Compound  Symmetry  System  Method  Remark  Result
orthorhombic ScTa5  #65  external pressure of 1 GPa  HSE  -  computed VBM–CBM gap 0.0 eV
rhombohedral GaB4As3P2  #160  -  PET-OMat-S (machine-learned potential)  -  V/N 15 Å3/atom
trigonal Pt2In3  #164  [11-20] axis strained uniaxially by -3%  GGA-PBEsol  -  DOS near EF (about ±0.2 eV) 0.242 states/eV per atom; uniaxial stress (tension positive) -2.856 GPa
monoclinic PbSi6CGe6  #8  biaxially strained by -1% in the (001) plane  PET-OMAD-S (machine-learned potential)  -  V/N 20 Å3/atom
hexagonal Sn2N2Se  #194  -  DFT-LDA  -  V/N 16 Å3/atom
rhombohedral Mg3Sn2S2Te3  #160  -  PET-OMat-S (machine-learned potential)  -  ΔHf -0.7 eV/atom
tetragonal Ti3HfCN3  #123  -  GGA-PBEsol  -  C33 551.5 GPa; C44 171.6 GPa; Poisson's ratio (Voigt–Reuss–Hill average) 0.218; longitudinal acoustic velocity (polycrystalline average) 8.371 km/s; transverse acoustic velocity vT in polycrystalline form 5.026 km/s; θD^el 766.4 K
orthorhombic NaCuZrSe3  #63  -  SevenNet-0 (machine-learned potential)  -  lowest Γ-point phonon frequency excluding acoustic modes (imaginary reported as negative) 37.56 cm-1
tetragonal Cu7Fe  #139  -  EAM (force field)  -  V/N 12 Å3/atom
cubic Ti5Rh3  #229  -  HSE12s  -  DOS near EF (about ±0.2 eV) 0.971 states/eV per atom
orthorhombic TiTa  #59  lattice fixed to that of TiMo  DFT-LDA  -  DOS near EF (about ±0.2 eV) 1.482 states/eV per atom
rhombohedral ZnAlSbSe  #160  lattice fixed to that of CdAlSbSe  GGA-PBEsol  -  computed VBM–CBM gap 0.0 eV
orthorhombic Ga6AlN3As4  #44  -  GGA-PBEsol  -  ΔHf -0.2 eV/atom
orthorhombic In7P3As3Sb  #44  [100], [001] shear strain component = +1.12%  HSE  -  computed VBM–CBM gap 0.5 eV
tetragonal Mn2Cu9Sb  #123  external pressure of 1.5 GPa  PBEsol+SOC  -  net magnetization 0.7 μB/atom
tetragonal TiFe3Al2  #123  -  PBEsol+DMFT  -  maximum PM-phase persistent d-shell moment 0.828 Bohr magnetons; largest instantaneous d-shell moment m_inst 1.822 Bohr magnetons; quasiparticle mass renormalisation 1.735
Co4Ru5  I4/mmm  +2% uniaxial strain along [110]  r²SCAN  -  V/N 12 Å3/atom
trigonal Ti6In2N  #164  -  HSE03  doubtful: the average over energy may be far from the value at the Fermi level itself, and can even change the other way  DOS near EF (about ±0.2 eV) 0.911 states/eV per atom
hexagonal Y3Ni2Cu3  #189  -  GGA-PBEsol  -  ΔHf -0.3 eV/atom
hexagonal Mg3GaN3  #194  -  HSE  -  V/N 14 Å3/atom
monoclinic C2H3AgClN  #11  external pressure of 3 GPa  HSE06+D3  -  d_max from Ag to its first coordination shell 2.036 Å; ΔV/V -15.79 %
Zr4Pt2NiPd  P1  P1 order with 56% unlike pairs  GGA-PBEsol  -  DOS near EF (about ±0.4 eV) 0.809 states/eV per atom; relative energy vs. Pm ordering -2.561 meV/atom
orthorhombic Cr2NiSn3  #65  -  PET-OMat-S (machine-learned potential)  doubtful: the cell is unstable against strain in DFT  isotropic shear modulus μ (Hill approximation) 41.75 GPa; Young's modulus (Voigt–Reuss–Hill average) 100.7 GPa; Poisson's ratio (Voigt–Reuss–Hill average) 0.206; longitudinal acoustic velocity (polycrystalline average) 3.863 km/s; transverse acoustic velocity vT in polycrystalline form 2.350 km/s; θD^el 289.7 K
monoclinic Mo2Re2SSe7  #8  [001] axis strained uniaxially by +0.8%  rev-vdW-DF2  -  computed VBM–CBM gap 0.0 eV